Fe2Co3Au3 (space group #47), pressurized to 4 GPa by PBE → longest distance from Fe to its first shell of neighbours 2.780 Å, change in volume -2.275 %
Fe3Ni3Si2 (space group #47), -1% isotropic strain within the (100) plane by PBE → longest distance from Fe to its first shell of neighbours 2.538 Å, strain normal to the (100) plane 1.396 %
MnFeCoNi5 (space group #25), +3.6% isotropic strain within the (001) plane by PBEsol → longest distance from Fe to its first shell of neighbours 2.566 Å, strain normal to the (001) plane -4.386 %
FeNiB2 (space group #38), -2.4% isotropic strain within the (001) plane by PBE → longest distance from Fe to its first shell of neighbours 2.158 Å, strain normal to the (001) plane 2.011 %
Fe3Co3Pb2C2 (space group #47) by PBEsol → longest distance from Fe to its first shell of neighbours 1.934 Å
FeCoB2 (space group #26), -2.4% isotropic strain within the (001) plane by PBEsol → longest distance from Fe to its first shell of neighbours 2.136 Å, strain normal to the (001) plane 2.964 %
Fe9PtPdNi (space group #38), -1.5% isotropic strain within the (100) plane by PBEsol → longest distance from Fe to its first shell of neighbours 2.629 Å, strain normal to the (100) plane 2.428 %
FeTeSe (space group #31) by PBEsol → longest distance from Fe to its first shell of neighbours 2.479 Å
Fe3CoNi8 (space group Pmmm), -0.75% biaxial strain in the (100) plane by PBEsol → longest distance from Fe to its first shell of neighbours 2.471 Å, strain normal to the (100) plane 0.862 %
iron(III) tantalate (FeTaO4) (space group #22), under uniaxial strain of +1.6% in the [100] direction by PBEsol → longest distance from Fe to its first shell of neighbours 2.107 Å, mean transverse strain -0.574 %
MgFeF4 (space group Cmmm), -2.25% uniaxial strain along [001] by PBEsol → longest distance from Fe to its first shell of neighbours 2.081 Å, mean transverse strain 0.756 %
AgFeF4 (space group #65) by PBEsol → longest distance from Fe to its first shell of neighbours 2.014 Å
MoFeNi2P2 (space group #38), +2% isotropic strain within the (001) plane by PBEsol → longest distance from Fe to its first shell of neighbours 2.746 Å, strain normal to the (001) plane -1.813 %
Fe3NiB2 (space group #42), -2% isotropic strain within the (001) plane by LDA → longest distance from Fe to its first shell of neighbours 2.697 Å, strain normal to the (001) plane 2.235 %
Co2PdFe (space group P21/m), -1.5% biaxial strain in the (001) plane by PBEsol → longest distance from Fe to its first shell of neighbours 2.614 Å, strain normal to the (001) plane 2.361 %
Fe3CoPdNi7 (space group #25), -0.75% isotropic strain within the (001) plane by PBEsol → longest distance from Fe to its first shell of neighbours 2.587 Å, strain normal to the (001) plane 0.887 %
MnFeCo2 (space group #44), -1.2% isotropic strain within the (001) plane by PBEsol → longest distance from Fe to its first shell of neighbours 2.833 Å, strain normal to the (001) plane 0.610 %
Fe5CoB6 (space group #38) by PBE → longest distance from Fe to its first shell of neighbours 2.168 Å
BaFe2S3 (space group #63), under uniaxial strain of +0.75% in the [100] direction by PBE (remark: doubtful) → longest distance from Fe to its first shell of neighbours 2.175 Å, mean transverse strain -0.212 %
LiFePO4 (space group Pnma), -0.8% biaxial strain in the (100) plane by PBE (remark: not the ground state) → longest distance from Fe to its first shell of neighbours 2.259 Å, strain normal to the (100) plane 0.742 %
Fe3Co5 (space group #25), under uniaxial strain of +0.75% in the [001] direction by PBE → longest distance from Fe to its first shell of neighbours 2.477 Å, mean transverse strain -0.195 %
FeCoNi (space group #44), under uniaxial strain of +1% in the [010] direction by PBEsol → longest distance from Fe to its first shell of neighbours 2.489 Å, mean transverse strain -0.384 %
FePtGe2 (space group #4), +2.4% isotropic strain within the (001) plane by PBE → longest distance from Fe to its first shell of neighbours 2.806 Å, strain normal to the (001) plane -3.619 %
ordered FeGe0.5Si0.5 (space group #4), pressurized to 4.5 GPa by PBE → longest distance from Fe to its first shell of neighbours 2.824 Å, change in volume -2.308 %